Calculated properties

- O solute at the Σ19(116)[1-10] symmetric tilt GB in bcc W, 1.62 solute atoms per nm²: r2SCAN (remark: this method missed its lab check) solute segregation energy from its most stable site in bulk W to the most favourable segregation site (negative for exothermic segregation) -3.62 eV